molybdenum substituted for titanium at the (011) twin boundary in C54-structured TiSi2, one solute atom per 1.13 nm², with a the shortest axis and c the longest by RPBE (remark: not checked against measurements) → segregation energy from a substitutional site in bulk TiSi2 (negative if bound) (most stable site) 0.06 eV